Simulation summary

Compound	Symmetry	Case	Method	Density of states within about 0.4 eV of the Fermi level [states/eV per atom]
TiNbPdZn	P4mm	neutral Zn-on-Nb antisite, 32-atom cell	DFT-HSE06	0.487